Computed values

compound, system, functional, remark, I_IR per cell (E ⊥ surface) [km/mol]
(2×1)-reconstructed Si(100) surface with each dimer capped by one OH and one H and all OH on the same side of the row, "band of the O-H stretch of OH bonded to Si (one mode per cell) at the reacting site after the step O-H* + MoO2Cl2 → O-MoO2Cl* + HCl, 1.2 nm² cell", DFT (PBEsol), not checked against measurements; the product may have lower forms, 27